Computed values

Crystal & Symmetry & Functional & Lowest optical phonon at the zone centre (negative if imaginary) [cm⁻¹] \\
\hline
O4 Sb1 Yb1 & I41/amd, no. 141 & PET-OMat-S (machine-learned potential) & 83.34 \\